Simulation summary

Task: estimate the r2SCAN result for Ba3YTi2O9 (space group P-3m1).
Answer: electrons per atom (filled shells, Ba 5p) 5.9, band centre from the Fermi level (filled shells, Ba 5p) -10.51 eV, electrons per atom (filled shells, Y 4d) 1.3, band centre from the Fermi level (filled shells, Y 4d) -2.53 eV, electrons per atom (filled shells, Ti 3d) 2.0 and band centre from the Fermi level (filled shells, Ti 3d) -2.78 eV

Q: What does r2SCAN give for NaV(NH3)O3 (space group P6_3)?
A: The electrons per atom (filled shells, H 1s) is 0.4 and the band centre from the valence band top (filled shells, H 1s) is -6.29 eV.

Task: estimate the r²SCAN+rVV10 result for C11H8Cl2N2OZn (space group C2/c).
Answer: electrons per atom (filled shells, C 2p) 2.7, band centre from the valence band top (filled shells, C 2p) -4.94 eV, electrons per atom (filled shells, O 2p) 4.6, band centre from the valence band top (filled shells, O 2p) -3.02 eV, electrons per atom (filled shells, Cl 3p) 5.7 and band centre from the valence band top (filled shells, Cl 3p) -1.03 eV

Task: estimate the r2SCAN result for KCeF5 (space group Immm).
Answer: electrons per atom (filled shells, F 2p) 5.5 and band centre from the valence band top (filled shells, F 2p) -1.03 eV

Q: What does r2SCAN give for Ca4Ag2AuZn (space group R-3m)?
A: The electrons per atom (filled shells, Ag 4d) is 9.9, the band centre from the Fermi level (filled shells, Ag 4d) is -5.01 eV, the electrons per atom (filled shells, Au 5d) is 9.8, the band centre from the Fermi level (filled shells, Au 5d) is -4.65 eV, the electrons per atom (filled shells, Zn 3d) is 10 and the band centre from the Fermi level (filled shells, Zn 3d) is -7.23 eV.

Q: What does r2SCAN give for Cu2GaAlSe4 (space group I-42m)?
A: The electrons per atom (filled shells, Cu 3d) is 9.8, the band centre from the valence band top (filled shells, Cu 3d) is -1.87 eV, the electrons per atom (filled shells, Ga 4s) is 1.1, the band centre from the valence band top (filled shells, Ga 4s) is -7.94 eV, the electrons per atom (filled shells, Ga 4p) is 1.7 and the electrons per atom (filled shells, Al 3p) is 1.6.

Q: What does r2SCAN give for LaMnGa4 (space group Cmcm)?
A: The electrons per atom (filled shells, La 5d) is 2.4, the band centre from the Fermi level (filled shells, La 5d) is -2.60 eV, the electrons per atom (filled shells, La 4f) is 0.2, the band centre from the Fermi level (filled shells, La 4f) is -1.43 eV, the electrons per atom (filled shells, Mn 3d) is 5.6 and the band centre from the Fermi level (filled shells, Mn 3d) is -2.90 eV.

Task: estimate the r2SCAN result for PtGeBi (space group P2_13).
Answer: electrons per atom (filled shells, Bi 6s) 1.8, band centre from the Fermi level (filled shells, Bi 6s) -10.92 eV, electrons per atom (filled shells, Bi 6p) 3.0 and band centre from the Fermi level (filled shells, Bi 6p) -3.13 eV

Q: What does r2SCAN give for Ca2Pd3CuAs4 (space group P-4m2)?
A: The electrons per atom (filled shells, As 4p) is 3.9 and the band centre from the Fermi level (filled shells, As 4p) is -3.71 eV.

Q: What does r2SCAN give for Ba8RhPdAg2 (space group P2/m)?
A: The electrons per atom (filled shells, Ba 5p) is 6.0, the band centre from the Fermi level (filled shells, Ba 5p) is -14.42 eV, the electrons per atom (filled shells, Rh 4d) is 9.1, the band centre from the Fermi level (filled shells, Rh 4d) is -1.84 eV, the electrons per atom (filled shells, Pd 4d) is 9.7 and the band centre from the Fermi level (filled shells, Pd 4d) is -2.92 eV.

Task: estimate the r2SCAN result for B6C (space group R-3m).
Answer: electrons per atom (filled shells, B 2p) 2.3, electrons per atom (filled shells, C 2p) 2.9 and band centre from the Fermi level (filled shells, C 2p) -3.91 eV

Q: What does r2SCAN give for AuGaS2 (space group Fdd2)?
A: The electrons per atom (filled shells, Au 5d) is 9.6, the band centre from the valence band top (filled shells, Au 5d) is -2.60 eV, the electrons per atom (filled shells, Ga 4s) is 1.0, the band centre from the valence band top (filled shells, Ga 4s) is -7.73 eV, the electrons per atom (filled shells, Ga 4p) is 1.7 and the electrons per atom (filled shells, S 3p) is 4.6.

Task: estimate the r2SCAN result for LaRh6Ge3Si (space group P-6m2).
Answer: electrons per atom (filled shells, La 5d) 2.2, band centre from the Fermi level (filled shells, La 5d) -3.05 eV, electrons per atom (filled shells, La 4f) 0.2, band centre from the Fermi level (filled shells, La 4f) -1.95 eV, electrons per atom (filled shells, Rh 4d) 8.4 and band centre from the Fermi level (filled shells, Rh 4d) -2.74 eV

Q: What does r2SCAN give for Hf3MnNi12 (space group P4/mmm)?
A: The electrons per atom (filled shells, Hf 5d) is 3.3, the band centre from the Fermi level (filled shells, Hf 5d) is -3.34 eV, the electrons per atom (filled shells, Mn 3d) is 5.6, the band centre from the Fermi level (filled shells, Mn 3d) is -2.68 eV, the electrons per atom (filled shells, Ni 3d) is 8.9 and the band centre from the Fermi level (filled shells, Ni 3d) is -2.12 eV.

Q: What does r2SCAN give for Ba3Rh4Zn2 (space group C2/m)?
A: The electrons per atom (filled shells, Ba 5p) is 6.0, the band centre from the Fermi level (filled shells, Ba 5p) is -13.52 eV, the electrons per atom (filled shells, Rh 4d) is 8.8, the band centre from the Fermi level (filled shells, Rh 4d) is -1.83 eV, the electrons per atom (filled shells, Zn 3d) is 10 and the band centre from the Fermi level (filled shells, Zn 3d) is -7.08 eV.

Q: What does r²SCAN+rVV10 give for CsTlGeTe5 (space group I4/mcm)?
A: The electrons per atom (filled shells, Cs 5p) is 6.0, the band centre from the valence band top (filled shells, Cs 5p) is -8.82 eV, the electrons per atom (filled shells, Tl 6s) is 1.9, the band centre from the valence band top (filled shells, Tl 6s) is -4.87 eV, the electrons per atom (filled shells, Tl 6p) is 1.2 and the electrons per atom (filled shells, Ge 4s) is 1.4.